Computed values

RPBE gives an Cu self-adatom at a close-packed step on Cu(100), Mn impurities filling alternate edge positions (remark: the same calculation in r2SCAN+rVV10 missed its lab check on metal adatoms; the added element's arrangement is assumed) an Ead at the lower side of the step edge (isolated-atom reference, negative = stable) of -2.899 eV. PBEsol predicts that Pd/W(110), single adatom at a close-packed step (remark: the same calculation in r2SCAN+rVV10 missed its lab check on metal adatoms) has an Ead at the lower side of the step edge (isolated-atom reference, negative = stable) of -5.357 eV. RPBE predicts that an Mo self-adatom at a close-packed step on Mo(110), Zn impurities filling alternate edge positions (remark: the same calculation in r2SCAN+rVV10 missed its lab check on metal adatoms; the adatom is metastable, as it's lower once it enters or rearranges the surface; the added element's arrangement is assumed) has an Ead at the lower side of the step edge (isolated-atom reference, negative = stable) of -5.137 eV. PBEsol predicts that Ir/Rh(100), single adatom at a close-packed step (remark: the same calculation in r2SCAN+rVV10 missed its lab check on metal adatoms) has an Ead at the lower side of the step edge (isolated-atom reference, negative = stable) of -7.499 eV. RPBE predicts that a single Ti adatom at an A step (with a square microfacet) of Ru(0001) (remark: the same calculation in r2SCAN+rVV10 missed its lab check on metal adatoms) has an Ead at the lower side of the step edge (isolated-atom reference, negative = stable) of -6.272 eV. RPBE gives a single W adatom at a close-packed step of Ag(100) (remark: the same calculation in r2SCAN+rVV10 missed its lab check on metal adatoms; the adatom is metastable, as it's lower once it enters or rearranges the surface) an Ead at the lower side of the step edge (isolated-atom reference, negative = stable) of -2.564 eV. PBEsol gives a single Ir adatom at a B-type step on Ir(111) with Ge in every other edge site (remark: the same calculation in r2SCAN+rVV10 missed its lab check on metal adatoms; the adatom is metastable, as it's lower once it enters or rearranges the surface; the added element's arrangement is assumed) an Ead at the lower side of the step edge (isolated-atom reference, negative = stable) of -7.205 eV. r²SCAN+rVV10 gives a single Ir adatom at a type-A step edge (square microfacet) of Co(0001) (remark: this method missed its lab check on metal adatoms) an Ead at the lower side of the step edge (isolated-atom reference, negative = stable) of -6.887 eV.